Computed values

| compound | method | remark | standard deviation of the effective correlation energy (U) for sites next to voids [eV] |
|---|---|---|---|
| O2 interstitial in amorphous In-Ga oxide with a cation ratio of In:Ga = 1:5 | HSE06 (relaxed in HSE06) | a learned potential made the glass; not checked against measurements, and a related check on crystals missed | 0.36 |